1. clean (111) surface of copper, (cyclopentadienyl)tris(dimethylamido)hafnium adsorbed on a full inhibitor layer of acetylacetone (enol) (bound by Hacac → C5H7O2* + ½ H2; 2.7 per nm²), less one molecule per cell,, surface cell area 1.48 nm²: r2SCAN+rVV10 shortest C–Cu distance between the molecule and the surface (C in the molecule, Cu in the surface) 2.72 Å, z(Hf, precursor) − z(top heavy atom, undisturbed layer) 1.4 Å, Bader net charge of the adsorbate 0.03 e